{"compound": "F-Si(110) surface with each top Si atom singly terminated", "system": "etch step (*Si)(*SiF)SiF2 + HF(g) → (*SiF)SiF3 + *SiH (HF breaking the Si-Si back bond; once the site has reacted with 1 F2), periodic slab with a lateral area of 1.25 nm²", "method": "r2SCAN+rVV10", "remark": "not checked against measurements", "ΔE_ads prior to reaction (< 0 when bound) [eV]": -0.34, "ΔE_rxn from isolated reactants to product [eV]": -2.00}
{"compound": "amorphous SiO₂ with a surface OH concentration of 4.1 per nm²", "system": "reaction O-H* + AlMe2(OiPr) → O-AlMe(OiPr)* + CH4 (first ligand exchange), 1.45 nm² slab cell", "method": "HSE06-D3(BJ)//r2SCAN+rVV10", "remark": "not checked against measurements; one patch of a glass that a learned potential made; the reference surface relaxed to a lower form", "adsorption energy of the reactant before it reacts (negative values mean binding) [eV]": -1.82, "reaction energy with both reactants and products at infinite separation [eV]": -3.07, "reaction energy ΔE, separated reactants → adsorbed products (before desorption) [eV]": -2.31}
{"compound": "Si₀.₅Ge₀.₅(100)(2×1) with two H per dimer (one on each atom)", "system": "etch step (*Ge)(*GeH)(*Si)SiF + HF(g) → (*Ge)(*GeH)SiF2 + *SiH (HF breaking the Si-Si back bond), reacting Si initially bonded to F (1.61 Å), Si (2.36 Å), Ge (2.40 Å) and Ge (2.46 Å), breaking the 2.36 Å bond, cell area 1.22 nm²", "method": "HSE06-D3(BJ)//r2SCAN+rVV10", "remark": "not checked against measurements; one random arrangement of the alloy", "ΔE_ads prior to reaction (< 0 when bound) [eV]": -0.33, "ΔE_rxn from isolated reactants to product [eV]": -0.76}